DFT results

Crystal, System, Method, Remark, Lowest-energy charge state with the Fermi level at the GaN valence band edge [e], "q(E_F = E_CBM), GaN [e]"
an O vacancy near the interface of SiO2 on the polar faces of GaN, "0.7 Å into the amorphous SiO2 from interface 1, the Ga face, (0001), of GaN against SiO2, at a site bonded to 2 Ga + 1 Si", hybrid DFT (HSE06), one site in one model; shallow levels aren't counted, 2, 0.00
an N vacancy near the interface of Si3N4 on the polar faces of GaN, "3.4 Å into the amorphous Si3N4 from interface 1, the Ga face, (0001), of GaN against Si3N4, at a site bonded to 3 Si", TASK, one site in one model; shallow levels aren't counted, 1, -1
near-interface O vacancy in Al2O3/GaN(0001), "3.1 Å into amorphous Al2O3 from interface 1 (Ga face, (0001), of GaN), site bonded to 3 Al", HISS, one site in one model; shallow levels aren't counted; a lower structure may be missing, 2, 0.00
N dangling bond (backed by three Ga) with added H near the interface of Al2SiO5 on GaN(0001), "distance from interface 2 1.2 Å, within GaN, (000-1) N-face in contact with Al2SiO5", HISS, one site in one model; shallow levels aren't counted; a lower structure may be missing, 2, 0.00
H_i near the interface of Al0.25Ga0.75N grown pseudomorphically on GaN(0001), "5.2 Å into the Al0.25Ga0.75N from interface 2, the N face, (000-1), of GaN against Al0.25Ga0.75N, bonded to 1 Ga + 1 N at charge +1, bonded to 3 Ga at charge -1", hybrid DFT (HSE06), one site in one model; shallow levels aren't counted, 1, -1